Compound, Symmetry, Functional, Result
YRhGe3, I4mm, r²SCAN, calculated band gap Eg 0.00 eV
NaTl4Br5, Immm, r2SCAN+rVV10, "m*h,b 0.55 m_e; m*h,a 0.72 m_e; mh* along c 1.0 m_e"